Cd₃Ga₂O₆ in Cm, monoclinic, v(O) (q = 0) (site 2 of 6), 33-atom cell | DFT (PBEsol) | mean outward relaxation of the nearest neighbours around the defect: -0.295 angstrom | greatest distance moved by any host atom: 0.303 angstrom
Ga₂AlP₃ in P3m1, trigonal, v(Al) (q = 0), 24-atom cell | DFT (PBE) | mean outward relaxation of the nearest neighbours around the defect: -0.022 angstrom | greatest distance moved by any host atom: 0.059 angstrom
AuCu3-type YIn₃ in Pm3̄m, cubic, In(Y) (q = 0), 32-atom cell | DFT (PBEsol) | mean outward relaxation of the nearest neighbours around the defect: -0.015 angstrom | greatest distance moved by any host atom: 0.015 angstrom
PdSeS in P21/c, neutral Pd vacancy (site 2 of 2), 24-atom cell | rev-vdW-DF2 | mean outward relaxation of the nearest neighbours around the defect: 0.053 angstrom | greatest distance moved by any host atom: 0.289 angstrom
ZnSnO3 in R32, neutral Zn-on-Sn antisite, 40-atom cell | DFT (PBEsol) | mean outward relaxation of the nearest neighbours around the defect: 0.017 angstrom | greatest distance moved by any host atom: 0.125 angstrom
InGaO₃ in R3c, rhombohedral, In(Ga) (q = 0), 40-atom cell | r2SCAN meta-GGA | mean outward relaxation of the nearest neighbours around the defect: 0.116 angstrom | greatest distance moved by any host atom: 0.147 angstrom
H4CdZnO4 in P2/m, neutral O vacancy (1-fold site), 30-atom cell | r2SCAN+D3(BJ) | mean outward relaxation of the nearest neighbours around the defect: -0.932 angstrom | greatest distance moved by any host atom: 1.036 angstrom
PbSnS₂ in P1̄, triclinic, v(S) (q = 0) (next to 4 Pb and 2 Sn), 32-atom cell | DFT (PBEsol) | mean outward relaxation of the nearest neighbours around the defect: -0.086 angstrom | greatest distance moved by any host atom: 0.133 angstrom
SnSi4C5 in P3m1, neutral Si vacancy (site 2 of 4), 30-atom cell | DFT (PBEsol) | mean outward relaxation of the nearest neighbours around the defect: 0.317 angstrom | greatest distance moved by any host atom: 0.368 angstrom
In4Al2As3Sb3 in P1, neutral Sb-on-In antisite (site 4 of 4), 24-atom cell | DFT (PBEsol) | mean outward relaxation of the nearest neighbours around the defect: 0.149 angstrom | greatest distance moved by any host atom: 0.952 angstrom
ordered Ge₁.₅Si₁.₅N₄ in R3̄m, rhombohedral, Si(Ge) (q = 0), 28-atom cell | DFT (PBE) | mean outward relaxation of the nearest neighbours around the defect: -0.065 angstrom | greatest distance moved by any host atom: 0.069 angstrom
C38-type manganese aluminum germanide, v(Ge) (q = 0), 24-atom cell | DFT (PBEsol) | mean outward relaxation of the nearest neighbours around the defect: -0.087 angstrom | greatest distance moved by any host atom: 0.221 angstrom
WMo3S8 in Pmm2, neutral Mo vacancy (site 2 of 3), 24-atom cell | PBE+D3(BJ) | mean outward relaxation of the nearest neighbours around the defect: -0.006 angstrom | greatest distance moved by any host atom: 0.050 angstrom
potassium monofluorophosphate in Pnma, orthorhombic, v(K) (q = 0) (7-fold site), 28-atom cell | r2SCAN meta-GGA | mean outward relaxation of the nearest neighbours around the defect: 0.089 angstrom | greatest distance moved by any host atom: 0.328 angstrom
ZrTiN2 in P4/mmm, neutral N vacancy (next to 4 Ti and 2 Zr), under +1.5% of biaxial strain in the (001) plane, 32-atom cell | DFT (PBEsol) | mean outward relaxation of the nearest neighbours around the defect: 0.131 angstrom | greatest distance moved by any host atom: 0.177 angstrom
Si₄CGe₃ in Cm, monoclinic, v(Si) (q = 0) (site 1 of 4), 32-atom cell | r2SCAN meta-GGA | mean outward relaxation of the nearest neighbours around the defect: -0.246 angstrom | greatest distance moved by any host atom: 1.842 angstrom
cubic K3Sb in Fm-3m, neutral K vacancy (next to 4 K and 4 Sb), 32-atom cell | DFT (PBEsol) | mean outward relaxation of the nearest neighbours around the defect: -0.535 angstrom | greatest distance moved by any host atom: 1.117 angstrom
CdI2-type platinum diselenide, v(Pt) (q = 0), under -2% of biaxial strain in the (0001) plane, 27-atom cell | PBE+D3(BJ) | mean outward relaxation of the nearest neighbours around the defect: 0.059 angstrom | greatest distance moved by any host atom: 0.383 angstrom
LaIrSi-type BaPtAs, v(Pt) (q = 0), 24-atom cell | DFT (PBEsol) | mean outward relaxation of the nearest neighbours around the defect: -0.019 angstrom | greatest distance moved by any host atom: 0.070 angstrom
Au3Ag in R-3m, neutral Au vacancy (site 4 of 4), 32-atom cell | DFT (PBEsol) | mean outward relaxation of the nearest neighbours around the defect: -0.032 angstrom | greatest distance moved by any host atom: 0.068 angstrom
ZrSi₅N₈ in I4̄, tetragonal, v(Si) (q = 0) (site 1 of 2), 28-atom cell | r2SCAN meta-GGA | mean outward relaxation of the nearest neighbours around the defect: -0.105 angstrom | greatest distance moved by any host atom: 0.850 angstrom
ordered LiTa₀.₅Nb₀.₅O₃ in R3, rhombohedral, Li(Ta) (q = 0), 40-atom cell | DFT (PBEsol) | mean outward relaxation of the nearest neighbours around the defect: 0.125 angstrom | greatest distance moved by any host atom: 0.229 angstrom
Al2NP in R-3m, neutral N vacancy, 28-atom cell | DFT (PBEsol) | mean outward relaxation of the nearest neighbours around the defect: -0.018 angstrom | greatest distance moved by any host atom: 0.118 angstrom
ordered Hf₀.₅Ti₀.₅C in R3̄m, rhombohedral, v(C) (q = 0), 28-atom cell | DFT (PBE) | mean outward relaxation of the nearest neighbours around the defect: 0.095 angstrom | greatest distance moved by any host atom: 0.135 angstrom